DFT results

1. orthorhombic BiCrS2Br2 (space group Pmm2), +1.2% [010] uniaxial strain: rev-vdW-DF2 N(E) within ~0.2 eV of EF 0.255 states/eV per atom, spin polarisation of the electronic states near the Fermi level 99.88 %, maximum local spin moment 2.993 Bohr magnetons, energy difference ΔE with respect to the unstrained lattice 0.584 meV atom⁻¹, tension-positive uniaxial stress 0.736 GPa